Sc₂AuGa (P4/mmm) by r2SCAN meta-GGA => color coordinate L* 72, redness (a*) 0.00, b* 0.00, C* 1
ZnAlMoO₄ (Cmcm) by r2SCAN+U => mean atoms-in-molecules (AIM) charge on Zn 1.30 e, mean atoms-in-molecules (AIM) charge on Al 2.55 e, mean atoms-in-molecules (AIM) charge on Mo 1.99 e, mean atoms-in-molecules (AIM) charge on O -1.46 e
C16H16N6O8 (C2) by r2SCAN+rVV10 shifted to the HSE06 gap => refractive index at 589 nm in a direction 7° from the a axis 1.59, refractive index along the b axis at 589 nm 1.85, refractive index at 589 nm approximately along c* 1.98
Cs₆H₂Br₃F (C2/m) by r2SCAN+rVV10 => energy above hull (E_hull) 48 meV per atom, E_coh per atom 2.79 eV per atom, ρ_calc 3.93 g/cm3